Task: estimate the PBEsol ΔSCF on r2SCAN+rVV10 geometries result for an F atom (bonded to C; one of 3 alike) of intact adsorbed hexafluorobutadiene on Mo(110) with half a monolayer of O adsorbed at three-fold hollows in a (2×1) pattern (coverage 0.89 per nm²) (remark: not checked against measurements; a bond of the surface opens).
Answer: ΔE_B(F 1s) + Φ(adsorbate-free surface), relative to the average over 3 F bonded to C in gaseous C4F6 -2.92 eV